CsCl-type IrAl, (110)-oriented surface, 4.2-Å-thick slab
functional: GGA-PBE
workfunction: 4.97 eV

hafnium platinum germanide (HfPtGe2) (Pmn21), (100)-oriented surface, 7.7-Å-thick slab
functional: r²SCAN
workfunction: 4.45 eV

Al2Cu (P-3m1), (10-10) surface, 14.7 Å film
functional: r²SCAN
workfunction: 4.29 eV

alpha-TiCl3, 2D slab, 1 ML
functional: optB86b-vdW
workfunction: 5.35 eV

W2MoN3 (Cm), (010) surface, 5.7 Å film
functional: r2SCAN+D3(BJ)-ATM
workfunction: 4.53 eV

SiSSe, Bi-for-Se substitution in a sheet, sublattice concentration 1/12
functional: GGA-PBE
remark: doubtful
workfunction: 4.89 eV

Th-Al compound Th2Al, (101) thin film, around 9 angstroms thick, outermost aluminum swapped out for gallium
functional: GGA-PBEsol
workfunction: 3.29 eV

C40 NbSi2, (0001)-oriented surface, 4.4-Å-thick slab
functional: GGA-PBE
workfunction: 4.35 eV
measured: NbSi2 (P6222): work function 4.18 eV (298 K)

yttrium rhodium silicide (YRh2Si2) (I4/mmm), (100)-oriented surface, 4.0-Å-thick slab
functional: r²SCAN
workfunction: 4.31 eV

Hf4SeS3Te4, 2D slab
functional: GGA-PBE
remark: doubtful
workfunction: 4.57 eV

Hf3TiC2N2 (P4mm), (110)-oriented surface, 4.5-Å-thick slab
functional: r²SCAN
workfunction: 2.56 eV

PdNiGeSi (Pmn21), (100)-oriented surface, 10.1-Å-thick slab
functional: GGA-PBE
workfunction: 4.58 eV